crystal & space group & system & functional & result \\
\hline
ordered Cd$_{2}$In$_{0.5}$Ga$_{0.5}$O$_{3}$ & P2/m & - & PBEsol & density of states within about 0.4 eV of the Fermi level 0.166 states/eV per atom \\
InGaSeTe & R3m & +1.2% biaxial strain in the (0001) plane & PBE+D3(BJ) & calculated smallest direct gap 0.214 eV \\
CaCu5-type LaCo$_{5}$ & - & -0.75% (0001) biaxial strain & MACE-MPA-0 (machine-learned potential) & energy relative to the unstrained cell 0.770 meV/atom; mean in-plane stress, positive in tension -1.145 GPa \\
BaSnZr$_{2}$O$_{6}$ & I$\bar{4}$2m & - & PBE & volume 15 Å³/atom \\